HfTi4Se5Te5 (P3m1)
functional: rev-vdW-DF2
density of states within about 0.4 eV of the Fermi energy: 0.487 states/eV per atom